First-principles data

| Crystal | Space group | Case | Method | Remark | Result |
|---|---|---|---|---|---|
| bare α-Al2O3(0001) | - | ordered monolayer of the phosphonic acid C10H6F17O3P (R-PO(OH)2 → RPO3H* + H*, R = 1H,1H,2H,2H-perfluorodecyl, H* on a surface anion) | r²SCAN+rVV10 on rev-vdW-DF2 geometries | this kind of calculation missed its lab check; at one density or more, protons moved, so the layer isn't quite the equation's product; at one density or more, includes a rearrangement of the surface | energetically most favorable coverage on a per-molecule basis (out of 2.04, 2.56 and 3.41) 2.56 molecules/nm² |
| a-InGaZnO4 | - | O atom (bonded to 1 Ga and 2 Zn; 3.04 Å from the defect) at an O vacancy (charge +2; the missing O was bonded to 1 In and 3 Zn; nearest metals Zn at 2.2 Å, In at 2.2 Å, Zn at 2.4 Å, Zn at 2.5 Å and Zn at 3.3 Å) | r²SCAN | not checked against measurements; a learned potential made the glass; without the cell's charged background, about 0.2 eV higher per unit of positive charge; with the core hole its sign may differ | initial-state O 1s binding energy relative to the average for oxygen in the defect-free film -0.14 eV; O 1s BE shift (initial state only, same atom, defective minus pristine) 0.58 eV |
| MoP | #187 | free-standing (0001) nanofilm (thickness 0.8 nm), thickness 5 atomic layers, two P-terminated surfaces, T = 300 K, I ∥ [11-20] | PBEsol on rescaled r²SCAN geometries | not checked against measurements | ballistic Landauer conductance per width 8.52 G₀/nm; conductance per unit cross-section in the ballistic limit 0.836 ×10¹⁵ S/m²; Sharvin conductance per unit area relative to the bulk value 1.33; conductivity relative to bulk at the same constant relaxation time 0.576 |
| IrSi | Pnma | O migration by the interstitial mechanism, in the fastest direction, along [010], under 1 bar of O2, as if the solution stayed dilute and no compound formed | RPBE + harmonic transition-state theory on rescaled r²SCAN geometries and vibrations | not checked against measurements; one hop wasn't confirmed by a DFT saddle, so a barrier may be higher | log₁₀[Φ/(atoms m⁻¹ s⁻¹)] at 100 °C 6.5; log₁₀[Φ/(atoms m⁻¹ s⁻¹)] at 400 °C 11.3; log₁₀[Φ/(atoms m⁻¹ s⁻¹)] at 800 °C 13.5 |
| In3AlAs4 | #215 | Ti_In, ordered compound, μ_i set to the pure elements | r²SCAN+rVV10 with HSE06 band edges | not checked against measurements | defect formation energy with E_F halfway between the VBM and CBM -0.05 eV; most stable charge state with the Fermi level at midgap 1 e |
| oxygen vacancy (V_O) in the vicinity of the β-Ga2O3(-201)/amorphous Al2O3 interface | - | 0.7 Å into the amorphous Al2O3 from interface 2, total charge 0, reaction: the O vacancy + H2 → 2 H on its cations | HSE06 + transition-state theory with a kT/h prefactor | one path at one site in one model; not checked against measurements | log10 of the zero-point-energy-corrected forward reaction frequency in Hz (s⁻¹) at 125 °C 10.6; log10 of the zero-point-energy-corrected forward reaction frequency in Hz (s⁻¹) at 400 °C 11.7; log10 of the reverse-reaction rate per second with zero-point vibrational energy correction, 125 °C -9.6; log10 of the reverse-reaction rate per second with zero-point vibrational energy correction, 400 °C -0.2 |
| amorphous Si3N4 film surface with NH2 and NH site densities of 4.3 and 4.3 nm⁻², respectively | - | tricarbonyl(trimethylenemethane)ruthenium adsorbed on a full inhibitor layer of butylamine (bound by BuNH2 → C4H11N*; 1.7 per nm²), less one molecule per cell,, simulation cell cross-section 1.16 nm² | transition-state theory on HSE06-D3(BJ)//r²SCAN+rVV10 | not checked against measurements; one patch of a glass that a learned potential made; the slab has a lower form; with estimated vibrations | Arrhenius desorption activation energy of the intact molecule at 250 °C 0.70 eV; log10 of the first-order rate constant for molecular desorption in s⁻¹ at 150 °C 9.2; log10 of the first-order rate constant for molecular desorption in s⁻¹ at 250 °C 10.8; log10 of the first-order rate constant for molecular desorption in s⁻¹ at 350 °C 11.9 |
| zircon-type HfSiO4 | - | P_i | r²SCAN with HSE06 band edges | a lower state may be missing; a charge may not be stable; a further charge may be stable; the carriers may be the host's own | lowest stable charge state q -5 e |
| gas-phase reaction Li(allyl) → Li + allyl | - | - | CCSD(T)//PBE0-D3(BJ) | not checked against measurements; the program warned about an electronic state | BDE at 298 K 211.8 kJ/mol |
| Pca2_1 ZrO2:(Al,Sc) with 6.25% Al and 6.25% Sc on the cation sublattice and 3.12% charge-compensating V_O on the O sublattice | - | relaxed lattice parameters and positions (zero stress), one Zr28Al2Sc2O62 SQS, no configurational averaging | r²SCAN+rVV10 | not checked against measurements; a more distorted form of the stress-free polar phase is lower | calculated electronic band gap (counting any defect levels) 4.1 eV |
| reaction Co(CO)2(NO)(OH2)(g) + e⁻ → Co(CO)2(NO)⁻(g) + H2O(g) | - | - | ωB97M-V//ωB97X-D3(BJ) | not checked against measurements; spin-contaminated | reaction threshold energy from thermochemistry at 0 K -1.02 eV |
| 4H-SiC | - | N_i–As_Si, 4H polytype, charge +1, spin 1/2, on the quasi-cubic site of Si, about C1 symmetry, nucleus: As with 4 C at 1.84 to 1.92 Å, part of the defect, 1.84 Å from the atom with the most spin | r²SCAN on HSE06 geometries | - | quadrupole coupling constant e²qQ/h of ⁷⁵As -41.4 MHz; Voronoi atomic spin population ρ -0.004 electrons |
| aqueous conversion of [CoF2(OH)(H2O)3] (octahedral, singlet) to [CoF2(OH)(H2O)2] (trigonal bipyramidal, quintet) | - | H₂O(l) used to balance the equation | ωB97M-V/SMD//B3LYP-D4 with no outer waters | not checked against measurements; a closed shell was kept, though an open one is lower | standard Gibbs free energy change at 25 °C -6.2 kJ/mol |
| the gas-phase reaction ZrEtCl3 → ZrHCl3 + C2H4 | - | - | transition-state theory on CCSD(T)//PBE0-D3(BJ) | not checked against measurements; the saddle lies below the separated products | log10(k∞/s⁻¹) at 200 °C -1.0; log10(k∞/s⁻¹) at 300 °C 1.4; log10(k∞/s⁻¹) at 400 °C 3.1 |
| otherwise H-covered Si(110) | - | band of the Ge-H stretch of GeH bonded to two Ge and two Si (one mode per cell) at the reacting site after the step GeH3* → GeH* + H2(g) (at two bonded surface atoms (Ge-GeH3 and Ge-H)), 1.3 nm² cell | r²SCAN+rVV10 | the product may have lower forms | mean length of the bonds involved in the stretch 1.546 angstrom; longitudinal Cartesian force constant between the bonded atoms 14.4 eV/Å² |
| amorphous In-Ga-Zn oxide (In:Ga:Zn = 1:3:2) | - | O atom (bonded to 1 In, 1 Ga and 2 Zn; 3.25 Å from the defect) at interstitial H (charge +1; as a hydroxyl; nearest metals Ga at 2.4 Å, Zn at 2.5 Å, Zn at 2.8 Å, Zn at 2.9 Å and Zn at 2.9 Å) | r²SCAN | not checked against measurements; a learned potential made the glass; without the cell's charged background, about 0.2 eV higher per unit of positive charge; with the core hole its sign may differ | initial-state O 1s binding energy relative to the average for oxygen in the defect-free film 0.77 eV; O 1s BE shift (initial state only, same atom, defective minus pristine) 0.13 eV |
| gaseous Hf(SiI(OSiH3)2)I3 | - | - | ωB97X-D3(BJ) | - | permanent electric dipole moment (μ) 3.28 D |
| fluorine-passivated β-Ga2O3(010) with 11.6 fluorine atoms per nm² | - | ligand transfer F* + Al(CH3)3 → CH3* + AlF(CH3)2, which hands CH3 to a top Ga atom (originally bonded to 3 F and 2 O), 1.37 nm^2 surface supercell | r²SCAN+rVV10 | the saddle may be that of another motion; the surface is metastable, as it has a lower form | QTAIM charge of the reacting F atom in the transition state -0.78 e; QTAIM charge of the reacting Al atom in the transition state 2.40 e; QTAIM charge of the reacting C atom in the transition state -0.36 e |
| non-crystalline In-Ga oxide of metal composition In:Ga = 3:1 | - | O atom (bonded to 4 In; 3.74 Å from the defect) at an O vacancy (charge 0; the missing O was bonded to 3 In and 1 Ga; nearest metals In at 1.9 Å, In at 2.2 Å, In at 2.5 Å, Ga at 3.1 Å and Ga at 3.5 Å) | HSE06 on r²SCAN geometries | such values missed their lab check; a learned potential made the glass; it may ionize in a larger cell; includes a lasting rearrangement of the glass; the sign means little, as η is near 1 | C_Q (e²qQ/h) of ¹⁷O 2.39 MHz |
| Ge-I | - | Ag_Ge, net magnetization 1 μB (q = 0), 2 μB (q = -1) | r²SCAN | the spin is unsure; the carrier changes its orbital on the way; depends on the cell's size; such barriers missed their lab check, and real ones can be far lower | classical electron capture barrier at charge 0 from the configuration coordinate diagram 0.24 eV; electron capture barrier from Marcus theory (initial charge state 0) 0.45 eV; Marcus barrier for hole capture in charge state -1 0.19 eV |
| wurtzite Al0.75Sc0.25N with B on 4.17% of the cation sites | - | stress-free, one quasi-random Al34Sc12B2N48 cell | r²SCAN | - | static dielectric constant perpendicular to c at fixed strain 9.56; static relative permittivity ε_r along c at constant strain 12.78 |
| hydroxylated m-ZrO2(-111) surface (4.5 bridging OH/nm²) | - | reaction [C6H6N]* + Ru(tmm)(CO)3 → [C6H6N]Ru(tmm)(CO)2* + CO (Ru(tmm)(CO)3 = tricarbonyl(trimethylenemethane)ruthenium) at a full inhibitor layer of aniline (bound by aniline + OH* → C6H6N* + H2O; 2.3 per nm²), less one molecule per cell,, simulation cell cross-section 1.33 nm² | optB88-vdW//r²SCAN+rVV10 | not checked against measurements; an unconfirmed saddle | energy of the transition state with respect to the separated reactants 0.85 eV; activation energy from the adsorbed state 1.95 eV |
| an isolated pair of neutral V and Rh atoms | - | lowest electronic state found, spin-unrestricted | scalar-relativistic r²SCAN | - | net number of unpaired spins at a separation of 1.2 Å 2; net number of unpaired spins at a separation of 1.3 Å 2; net number of unpaired spins at a separation of 1.4 Å 2; net number of unpaired spins at a separation of 1.5 Å 2; net number of unpaired spins at a separation of 1.6 Å 2 |
| the gas-phase reaction LaCp3(PH3) → LaCp3 + PH3 | - | - | a collision-limit estimate on ωB97M(2)//PBE0-D3(BJ) | not checked against measurements | log10(k∞,max/s⁻¹) at 200 °C 11.6; log10(k∞,max/s⁻¹) at 300 °C 12.6 |
| gas-phase dissociation ZnH(NEtMe)⁺ → ZnH⁺ + NEtMe | - | - | ωB97M-V//ωB97X-D3(BJ) | not checked against measurements | ΔE of dissociation at 0 K 3.36 eV |
| freestanding anatase (I41/amd) TiO2 (101) slab with 4 cation layers | - | 2×1 supercell, 1 H2O adsorbed on each surface per 39 Å² cell | r²SCAN+rVV10 | not checked against measurements | mean bond length of surface oxygen with 2 cation neighbours 1.85 angstrom; mean net Bader charge of surface O coordinated to 2 metal atoms -1.08 e; mean bond length of surface oxygen with 3 cation neighbours 1.97 angstrom; mean net Bader charge of surface O coordinated to 3 metal atoms -1.20 e; ⟨M–H2O⟩ bond length for surface H2O on 1 metal center 2.26 angstrom; average Bader charge of surface H2O bonded to 1 cation 0.04 e |
| In2S3 analogue of monolayer α-In2Se3 | - | at -4% biaxial strain, uniform polarization reversal at fixed lattice, at the transition state | r²SCAN+rVV10 | not checked against measurements | shortest In–S interatomic distance for In with 4 neighbours 2.38 angstrom; max d(In-S) for CN(In) = 4 2.49 angstrom; shortest In–S interatomic distance for In with 6 neighbours 2.49 angstrom; max d(In-S) for CN(In) = 6 2.80 angstrom |
| clean (110) facet of Mo | - | Mo(CO)6 adsorbed on a full inhibitor layer of trimethoxy(phenyl)silane (bound by SiPh(OMe)3 → SiC9H13O3* + ½ H2; 1.3 per nm²), cell footprint 1.54 nm², gas pressure set to 10 Pa | transition-state theory on optB88-vdW//r²SCAN+rVV10 | not checked against measurements; with estimated vibrations | log10 of the equilibrium fractional coverage by the intact molecule at 250 °C, ignoring reactions -7.0 |
| amorphous SiO2 film surface with an areal OH density of 4.1/nm² | - | reaction OH* + MeSO3H → O3SMe* + H2O (MeSO3H = methanesulfonic acid), cell footprint 1.45 nm², gas pressure set to 10 Pa | transition-state theory on optB88-vdW//r²SCAN+rVV10 | r2SCAN+rVV10 missed its lab check on sticking probabilities; one patch of a glass that a learned potential made; the slab has a lower form | base-10 logarithm of the per-site net rate in s⁻¹ at 150 °C, assuming no competing reactions 2.6; base-10 logarithm of the per-site net rate in s⁻¹ at 250 °C, assuming no competing reactions 2.6; base-10 logarithm of the per-site net rate in s⁻¹ at 350 °C, assuming no competing reactions 1.7; base-10 logarithm of the per-site net rate in s⁻¹ at 450 °C, assuming no competing reactions 1.1 |
| BHCl2(ads) on Co(0001) | - | - | detailed balance with unit sticking on r²SCAN+rVV10//rev-vdW-DF2 | the same calculation in rev-vdW-DF2 missed its lab check on binding energies | log10 of the desorption rate constant in s⁻¹ at 200 °C -2.9; log10 of the desorption rate constant in s⁻¹ at 300 °C 0.5; log10 of the desorption rate constant in s⁻¹ at 400 °C 2.9 |
| Ga–Re pair (neutral atoms, isolated) | - | lowest state found, E(AB) − E(A) − E(B) | scalar-relativistic PBE0 | not checked against measurements | potential energy of interaction with the atoms 0.35 Å apart 8072.0 eV; potential energy of interaction with the atoms 0.4 Å apart 5465.9 eV; potential energy of interaction with the atoms 0.45 Å apart 3835.6 eV; potential energy of interaction with the atoms 0.5 Å apart 2757.6 eV; potential energy of interaction with the atoms 0.6 Å apart 1457.0 eV; potential energy of interaction with the atoms 0.7 Å apart 793.9 eV |
| bare TiN(100) | - | reaction HfCl4 → HfCl3* + Cl* (dissociative adsorption), 1.16 nm² cell | transition-state theory on rev-vdW-DF2//r²SCAN+rVV10 | r2SCAN+rVV10 missed its lab check on barriers; its electronic state is in doubt | log10(k/s⁻¹) from the adsorbed state at 100 °C -7.1; log10(k/s⁻¹) from the adsorbed state at 200 °C -2.8; log10(k/s⁻¹) from the adsorbed state at 300 °C 0.0; log10(k/s⁻¹) from the adsorbed state at 400 °C 2.0 |